First-principles data

| crystal | symmetry | functional | remark | GaP–GaSb mixing energy (F4̄3m endmembers as reference) [meV per atom] |
|---|---|---|---|---|
| Ga8SbP7 | F-43m | LDA | doubtful: it includes the strain energy of another functional's geometry | 39.59 |
| ordered GaSb₀.₅P₀.₅ | No. 115 | PET-MAD-S 1.6 (machine-learned potential) | - | 79.13 |
| Ga8Sb7P | F-43m | r²SCAN+D3(BJ)-ATM | - | 33.77 |